Formula	Space group	Case	Functional	Remark	Result
triclinic Al4Mo	P1, no. 1	-	DFT-r2SCAN	-	unit cell dimension a 5.194 Å; b-axis lattice constant 5.239 Å; c-axis length 9.230 Å
tetragonal Ca2F2Te	I4/mmm, no. 139	Ag incorporated on the Ca sublattice (Ag_Ca), 1 of 10 replaced	DFT-HSE06	doubtful: it includes the strain energy of another functional's geometry	substitutional energy 4.49 eV
monoclinic As2Cs2Li3Na	Pm, no. 6	Sr incorporated on the Na sublattice (Sr_Na), 1 of 4 replaced	vdW-DF-cx	doubtful: it includes the strain energy of another functional's geometry	substitutional energy 0.25 eV
orthorhombic CdPb3SSe3	Imm2, no. 44	-	r²SCAN+rVV10	-	reciprocal of the direction-averaged inverse hole effective mass 0.234 mₑ